{"formula": "BiSbO4", "sg": "Cmc21", "xc": "AM05", "mean electron effective mass [m_e]": 1.39}
{"formula": "GaAlTe2", "sg": "Pnma", "xc": "r²SCAN", "mean electron effective mass [m_e]": 0.40}
{"formula": "GeC2N2S2", "sg": "P-1", "xc": "rVV10", "mean electron effective mass [m_e]": 1.14}
{"formula": "CaHfV2O8", "sg": "I-4m2", "xc": "LDA+U", "mean electron effective mass [m_e]": 0.99}
{"formula": "Zn5Se2S2Te", "sg": "Imm2", "xc": "r²SCAN", "mean electron effective mass [m_e]": 0.15}
{"formula": "Ca2AlGa3Te8", "sg": "Pm", "xc": "GGA-PBEsol", "mean electron effective mass [m_e]": 0.22}
{"formula": "BaSrH3Br", "sg": "C2/m", "xc": "WC", "remark": "doubtful", "mean electron effective mass [m_e]": 0.51}
{"formula": "CuGa3P2S2", "sg": "P-4m2", "xc": "GGA-PBEsol", "mean electron effective mass [m_e]": 0.12}
{"formula": "Au3VSe4", "sg": "P-43m", "xc": "GGA-PBEsol", "mean electron effective mass [m_e]": 0.49}
{"formula": "ZnGa2O4", "sg": "Imma", "xc": "r2SCAN+D4", "mean electron effective mass [m_e]": 0.25}
{"formula": "RbNaBr2", "sg": "R-3m", "xc": "r2SCAN+SOC", "mean electron effective mass [m_e]": 0.36}
{"formula": "BiSbOS2", "sg": "Ima2", "xc": "vdW-DF3-opt1", "mean electron effective mass [m_e]": 0.34}
{"formula": "Pb3CdSe2Te2", "sg": "R3m", "xc": "r²SCAN", "mean electron effective mass [m_e]": 0.57}
{"formula": "Ca2LaNbO6", "sg": "C2/m", "xc": "GGA-PBEsol", "mean electron effective mass [m_e]": 0.88}
{"formula": "Au2CaSnSe2Te2", "sg": "C2", "xc": "LDA", "mean electron effective mass [m_e]": 0.43}
{"formula": "Sr2Ag2HfSe5", "sg": "C2/m", "xc": "HSE", "mean electron effective mass [m_e]": 0.41}
{"formula": "rock-salt SrO", "sg": "Fm-3m", "case": "8 GPa", "measured": "SrO (Fm-3m) at ambient pressure: electron mass 0.77 m_e (polaron, Hall mobility)", "xc": "LDA (VWN)", "mean electron effective mass [m_e]": 0.48}
{"formula": "AsSb3Se4Te2", "sg": "Pm", "xc": "r2SCAN+D3(BJ)", "mean electron effective mass [m_e]": 0.16}
{"formula": "CsRbNa2Zr2O6", "sg": "Amm2", "xc": "GGA-PBEsol", "mean electron effective mass [m_e]": 0.51}
{"formula": "ZnSc2GeN4", "sg": "I-4", "xc": "r²SCAN", "mean electron effective mass [m_e]": 1.27}
{"formula": "MgLu2O4", "sg": "Cmce", "xc": "HLE17", "mean electron effective mass [m_e]": 0.39}
{"formula": "BaCl4", "sg": "P-1", "xc": "r2SCAN+D3(BJ)-ATM", "remark": "doubtful", "mean electron effective mass [m_e]": 1.72}
{"formula": "K2NaIBr2", "sg": "Immm", "xc": "GGA-PBEsol", "mean electron effective mass [m_e]": 0.34}
{"formula": "SrMgTi2N4", "sg": "P4mm", "xc": "HLE17", "remark": "doubtful", "mean electron effective mass [m_e]": 0.39}